{"formula": "Im-3m W(110) on Fm-3m MgS(100)", "xc": "r2SCAN+rVV10 with HSE06 band edges", "remark": "this method failed a lab check: a barrier's change between two metals on one substrate", "n-type Schottky barrier height [eV]": 0.541, "p-type Schottky barrier height [eV]": 3.29}
{"formula": "cesium(110)/boron phosphide (110) Schottky contact", "xc": "r2SCAN+rVV10 with HSE06 band edges", "remark": "this method failed a lab check: a barrier's change between two metals on one substrate", "n-type Schottky barrier height [eV]": 0.618, "p-type Schottky barrier height [eV]": 1.33}